According to optB86b-vdW, AgYTe$_2$ (P3m1) has an average volume per atom of 31.4 Å^3/atom.
According to hybrid DFT (HSE06), IrCdNa$_2$O$_4$ (P2/m) has a calculated electronic band gap of 1.17 eV.